Simulation summary

Within r2SCAN meta-GGA, LiSnF3 (R3m) is found to have a principal EFG component Vzz at the Li site of 0.096 ×10²¹ V/m², an asymmetry parameter of the electric field gradient at Li of 0.00, a magnitude of CQ(Li) of 0.093 MHz, a Li NQR frequency ν_NQR (highest line) of 0.046 MHz, a principal EFG component Vzz at the Sn site of -25.6 ×10²¹ V/m² and an asymmetry parameter of the electric field gradient at Sn of 0.00.